Computed values

DFT-PBEsol predicts that CsRbSn2F6 (Amm2) (remark: doubtful) has a length of lattice vector c of 15.74 Å.